DFT results

At the r2SCAN meta-GGA level, NaY(CN2)2 (Pbcn) shows a volume per atom of 14.3 Å^3/atom.